Computed values

YSeO3F (space group P21/m), (010) surface, 14.0 Å film; DFT (PBEsol); VBM depth below vacuum: 6.8 eV
ScSe₂, yttrium replacing scandium (Y_{Sc}) in a sheet, 1/12 substitution; r2SCAN meta-GGA; VBM depth below vacuum: 6.3 eV
ScTeI (space group Pmmn, No. 59), atomically thin sheet, 3L; r2SCAN+rVV10; VBM depth below vacuum: 5.5 eV
lithia(1 0 1) surface (space group P4₂/mnm, No. 136), thickness t = 10.0 Å; DFT (PBEsol); VBM depth below vacuum: 4.0 eV